1. diamond cubic silicon (Fd$\bar{3}$m), Te-vacancy complex (Te$_\text{Si}$–V$_\text{Si}$): r2SCAN (remark: at or just beyond a band edge in HSE06) (+/2+) thermodynamic transition level above the valence band edge -0.13 eV
2. Zr$_2$Pt$_2$GaSb (I$\bar{4}$2d), Sb-site As (As$_\text{Sb}$), Δμ at the growth limit of lowest defect ΔH$_f$: r2SCAN with HSE06 band edges formation energy E$_f$ of the defect with charge 0 for a Fermi level at the top of the valence band 0.26 eV
3. Mg2CdZnO4 (I-42m), N on O's site: r2SCAN with HSE06 band edges PL band width W(300 K) for hole capture by the -1 state 0.47 eV
4. RbTi2Br9 (P2/c), V on Ti's site: HSE06 (0/+) thermodynamic transition level above the valence band edge 0.06 eV, (0/+) thermodynamic transition level below the conduction band edge 2.63 eV, (−/0) thermodynamic transition level above the valence band edge 1.44 eV, (−/0) thermodynamic transition level below the conduction band edge 1.25 eV
5. AlZr$_4$N$_3$(10$\bar{1}$1) surface (P6$_3$/mmc), Zr-terminated, with N (out of ZrN), Al (out of AlZr), Zr, Zr, Zr, N, N, ZrN, AlZr, N and Zr beneath: r2SCAN WF 2.99 eV
6. Ti$_2$Ir$_2$BiAs (Pm), As-site S (S$_\text{As}$), Wyckoff site 1b, x = 0.12, y = 0.5, z = 0.88: r2SCAN with HSE06 band edges (remark: further charges may be stable) (0/+) thermodynamic transition level above the valence band edge 1.24 eV, (0/+) thermodynamic transition level below the conduction band edge 0.01 eV
7. Rb$_2$MoS$_4$ (rubidium tetrathiomolybdate) (Pnma), (100) surface, RbS$_2$-terminated, with S, half a plane of Mo and Rb beneath: r2SCAN+rVV10 shift of the outer S atoms toward the vacuum, relative to the slab midplane -0.03 Å, shift of the outer Rb atoms toward the vacuum, relative to the slab midplane 0.01 Å
8. zinc-blende indium phosphide (F$\bar{4}$3m), Cd–vacancy defect pair (Cd$_\text{In}$–V$_\text{P}$): HSE06 binding energy (isolated defects minus complex) for Cd$_\text{In}^{-}$ + V$_\text{P}^{3+}$ -> (Cd$_\text{In}$-V$_\text{P}$)$^{2+}$ 1.26 eV, binding energy (isolated defects minus complex) for Cd$_\text{In}^{-}$ + V$_\text{P}^{+}$ -> (Cd$_\text{In}$-V$_\text{P}$)$^{0}$ 0.79 eV
9. Ti$_3$SiO(130) surface (Cmcm), Si-terminated, with Ti beneath: r2SCAN WF 3.89 eV
10. TiF (titanium monofluoride) (R$\bar{3}$m): r2SCAN+U+rVV10 energy of exfoliation 17.4 meV Å⁻², energy of exfoliation 33 meV atom⁻¹, monolayer work function 4.50 eV, layer thickness z$_{max}$ − z$_{min}$ from atomic coordinates 4.73 Å, bulk interlayer spacing 6.98 Å
11. GaUCl$_6$ (C2/m): r2SCAN+rVV10 energy of exfoliation 11.1 meV Å⁻², energy of exfoliation 62 meV atom⁻¹, IE (monolayer) 7.05 eV
12. Sr$_4$As$_2$Te(111) surface (Fd$\bar{3}$m), terminated by half a plane of As, with Te beneath: r2SCAN+rVV10 azimuthally averaged tensile surface stress -0.1 N/m
13. half-Heusler MnPtSn(100) surface (F$\bar{4}$3m), Pt-terminated, with MnSn beneath: r2SCAN WF 4.51 eV
14. LaPdSb$_2$(001) surface (P4/nmm), terminated by 2 Sb, with La beneath and, on the other side, La-terminated, with Sb beneath: r2SCAN+rVV10 average surface formation energy 1.08 J/m², mean surface stress (f$_{xx}$ + f$_{yy}$)/2 (tension positive) 0.7 N/m
15. rock-salt magnesium oxide, N–Na defect pair (N$_\text{O}$–Na$_\text{Mg}$): r2SCAN binding energy (isolated defects minus complex) for N$_\text{O}^{+}$ + Na$_\text{Mg}^{-}$ -> (N$_\text{O}$-Na$_\text{Mg}$)$^{0}$ 0.66 eV, binding energy (isolated defects minus complex) for N$_\text{O}^{0}$ + Na$_\text{Mg}^{-}$ -> (N$_\text{O}$-Na$_\text{Mg}$)$^{-}$ 0.13 eV, binding energy (isolated defects minus complex) for N$_\text{O}^{-}$ + Na$_\text{Mg}^{-}$ -> (N$_\text{O}$-Na$_\text{Mg}$)$^{2-}$ -0.92 eV
16. Ba$_3$ZrRuO$_7$(101) surface (I4mm), terminated by half a plane of Ba, with O, Ba and O beneath: r2SCAN WF 1.58 eV
17. ZnTe, Ta migration by the interstitial mechanism, zinc-blende, charge +2, unpaired electrons: 3: HSE06 (remark: The search reached its limit of time before it had tried every likely hop, so a lower path is likelier than usual; If the spin changes on the way, to 1 unpaired electrons, the barrier in r2SCAN could be as low as 1.74 eV; this method missed its lab check) migration energy barrier for 3D percolation 2.04 eV
18. zinc-blende cadmium telluride(110) surface, CdTe-terminated, with CdTe beneath, from the bulk band edges: r2SCAN+rVV10 E$_{vac}$ − E$_{VBM}$ 5.50 eV [measured: ionisation energy = 5.79 eV (single crystal, (110) face, 1x1 surface)]
19. Cu$_2$InAlTe$_4$ (I$\bar{4}$2m), Cu-site Ni (Ni$_\text{Cu}$), Δμ at the growth limit of lowest defect ΔH$_f$: r2SCAN+rVV10 with HSE06 band edges (remark: further charges may be stable) formation energy for E$_F$ in the middle of the band gap 0.70 eV
20. zinc-blende ZnS, As$_\text{i}$ diffusion, q=-1: RPA+ on r2SCAN's orbitals (remark: this method missed its lab check) migration energy barrier for 3D percolation 0.48 eV
21. Ag$_3$AuSeS (I2$_1$3), Se-on-S antisite (Se$_\text{S}$), Δμ at the growth limit of lowest defect ΔH$_f$: r2SCAN with HSE06 band edges formation energy for E$_F$ in the middle of the band gap 0.01 eV
22. Sr3ScSb3 (P21/c), (010) surface, ending in Sb over Sr, half a plane of Sr, half a plane of Sr and ScSb2, from the bulk band edges: HSE06 E$_{vac}$ − E$_{VBM}$ 4.10 eV
23. PdGeO$_4$ (C2/m), vacancy on the O sublattice (V$_\text{O}$), 4i site at (0.11, 0, 0.38): r2SCAN+rVV10 with HSE06 band edges (remark: further charges may be stable) zero-phonon line energy E$_{ZPL}$ for capture of a hole by the defect with charge 0 1.92 eV, lattice relaxation energy for hole capture by the 0 charge state 0.57 eV, average phonon energy for hole capture in charge state 0 45 meV, lower bound on the HR factor for hole capture at charge 0 12.8, classical activation energy for non-radiative capture of a hole by the defect with charge 0 0.79 eV, peak emission energy E$_{em}$ for hole capture at charge 0 (if radiative) 1.35 eV
24. Al4(P2S6)3 (C2), (001) surface, ending in 9 S over 3 P: r2SCAN+rVV10 surface energy 0.14 J/m²
25. rhombohedral bismuth(01$\bar{1}$2) surface, Bi-terminated, with Bi beneath: r2SCAN+rVV10 WF 4.10 eV [measured: Bi (rhombohedral, R-3m): work function = 4.4 eV (photoelectric)]
26. ordered Sn$_{0.5}$Ge$_{0.5}$O$_2$ (Cmmm), interstitial O (O$_\text{i}$), Δμ at the growth limit of lowest defect ΔH$_f$: r2SCAN with HSE06 band edges (remark: further charges may be stable) formation energy E$_f$ of the defect with charge 0 for a Fermi level at the top of the valence band 3.38 eV, formation energy E$_f$ of the defect with charge -1 for a Fermi level at the top of the valence band 6.85 eV, formation energy E$_f$ of the defect with charge -2 for a Fermi level at the top of the valence band 10.06 eV
27. MnNb$_3$S$_6$ (P6$_3$22): r2SCAN volume 18.4 A^3/atom
28. ordered Mg$_{0.75}$Cd$_{0.25}$Te (P$\bar{4}$m2), Te-on-Cd antisite (Te$_\text{Cd}$): r2SCAN+rVV10 with HSE06 band edges (+/2+) thermodynamic transition level above the valence band edge 0.35 eV, (+/2+) thermodynamic transition level below the conduction band edge 2.43 eV, (0/+) thermodynamic transition level above the valence band edge 0.79 eV, (0/+) thermodynamic transition level below the conduction band edge 1.98 eV, (−/0) thermodynamic transition level above the valence band edge 1.71 eV, (−/0) thermodynamic transition level below the conduction band edge 1.07 eV
29. baddeleyite-type hafnium oxide, O-site F (F$_\text{O}$): PBE0 (0/+) thermodynamic transition level above the valence band edge 5.93 eV, (−/0) thermodynamic transition level above the valence band edge 6.05 eV
30. BeGeAs$_2$ (I$\bar{4}$2d), As-site O (O$_\text{As}$): r2SCAN with HSE06 band edges (−/0) thermodynamic transition level above the valence band edge 0.57 eV, (−/0) thermodynamic transition level below the conduction band edge 0.72 eV, (2−/−) thermodynamic transition level above the valence band edge 0.92 eV, (2−/−) thermodynamic transition level below the conduction band edge 0.37 eV
31. Lu$_2$Si$_2$O$_7$ (lutetium pyrosilicate) (C2/m), O-site F (F$_\text{O}$), 2c (0, 0, 0.5): r2SCAN with HSE06 band edges (−/+) thermodynamic transition level above the valence band edge 4.94 eV, (−/+) thermodynamic transition level below the conduction band edge 1.60 eV
32. BaMgAsF (P4/nmm), As-site C (C$_\text{As}$), Δμ at the growth limit of lowest defect ΔH$_f$: r2SCAN with HSE06 band edges formation energy E$_f$ of the defect with charge 0 for a Fermi level at the top of the valence band 1.94 eV, formation energy E$_f$ of the defect with charge -1 for a Fermi level at the top of the valence band 3.13 eV